DFT results

PBEsol (partly with r²SCAN force constants) + T-matrix and Boltzmann transport gives chlorine on a lattice site (ClC) in cubic diamond (carbon) (1 × 10²⁰ cm⁻³ defects in the +2 charge state, 1 unpaired electron each, excluding scattering by free carriers) (remark: the same calculation in r2SCAN missed its lab check on dopants that give free carriers; leaves out scattering by the defect's spin or reorientation; from a small supercell, whose images affect the defect strongly; the force constants are rough) a lattice thermal conductivity at 300 K (free paths limited by boundaries to 20 nm) of 59.6 W/(m K), a lattice thermal conductivity at 300 K (free paths limited by boundaries to 100 nm) of 141 W/(m K) and a lattice thermal conductivity at 300 K (free paths limited by boundaries to 1000 nm) of 232 W/(m K).